DFT results

| crystal | symmetry | system | theory | remark | result |
|---|---|---|---|---|---|
| Ti13Nb3 intermetallic | Amm2, No. 38 | - | r²SCAN+SOC | - | N(E) within ~0.4 eV of EF 1.305 states/eV per atom |
| Nb10SeO3 | Amm2, No. 38 | - | r²SCAN+rVV10 | doubtful | N(E) within ~0.4 eV of EF 0.667 states/eV per atom |
| TiCu3Te3Se | R3m, No. 160 | sulfur replacing tellurium, 1 in 12 | DFT-PBEsol | - | N(E) within ~0.4 eV of EF 0.604 states/eV per atom |
| Ge7C | Pm, No. 6 | phosphorus replacing germanium (site 3 of 7), 1 in 28 | GFN1-xTB (tight binding) | - | N(E) within ~0.4 eV of EF 0.171 states/eV per atom |
| NbReS4 | P-1 | - | rev-vdW-DF2 | - | N(E) within ~0.4 eV of EF 0.362 states/eV per atom |
| Ca2Pd3NiAs4 (calcium palladium nickel arsenide) | P-4m2, No. 115 | neutral nickel interstitial, 30-atom cell | HSEsol | - | N(E) within ~0.4 eV of EF 0.355 states/eV per atom |
| Ti3VC2N2 | P4/mmm, No. 123 | neutral missing vanadium atom, 32-atom cell | TM | - | N(E) within ~0.4 eV of EF 0.377 states/eV per atom |
| Nb2Cr3Co | R-3m | Ni substituting for Co, 1 in 4 | DFT-HSE06 | - | N(E) within ~0.4 eV of EF 0.839 states/eV per atom |
| Au4AgIn3Bi2 | P3m1 | - | DFT-PBEsol | - | N(E) within ~0.4 eV of EF 0.386 states/eV per atom |
| Ba4CaZn intermetallic | P4/mmm, No. 123 | - | DFT-r2SCAN | - | N(E) within ~0.4 eV of EF 1.319 states/eV per atom; VRH shear modulus G 6.98 GPa; isotropic Young's modulus in the Voigt–Reuss–Hill (VRH) scheme 17.52 GPa; C11 26.49 GPa; C12 2.05 GPa; C13 8.27 GPa |
| Ni2AuIn intermetallic | P4/mmm, No. 123 | - | DFT-PBEsol | doubtful: the average over energy may be far from the value at the Fermi level itself, and can even change the other way | N(E) within ~0.4 eV of EF 0.577 states/eV per atom |
| ordered Ba0.5Ca0.5N2 | C2, No. 5 | - | DFT-PBEsol | - | N(E) within ~0.4 eV of EF 0.459 states/eV per atom |
| Y2AuZn7 intermetallic | P-4m2, No. 115 | - | DFT-HSE06 | - | N(E) within ~0.4 eV of EF 0.440 states/eV per atom |
| Mo3Cr2N5 | P-6m2 | neutral N vacancy (next to 6 Cr), 40-atom cell | DFT-PBEsol | - | N(E) within ~0.4 eV of EF 0.578 states/eV per atom |
| BaCrS3 (barium chromium sulfide) | P63/mmc, No. 194 | ytterbium replacing barium, 25% Yb | DFT-HSE06 | - | N(E) within ~0.4 eV of EF 0.305 states/eV per atom; spin polarisation near the Fermi level 46.54 %; total spin magnetic moment of the cell 8.122 μB; maximum local spin moment 2.364 μB |
| Ti5Pt3 intermetallic | P-4m2, No. 115 | - | HSE12 | - | N(E) within ~0.4 eV of EF 0.429 states/eV per atom |